First-principles data

Q: What does MACE-MPA-0 (machine-learned potential) give for the (11-20) surface of Al2NP [R3m] (6.9 Å film)?
A: The surface energy is 0.6 J/m2.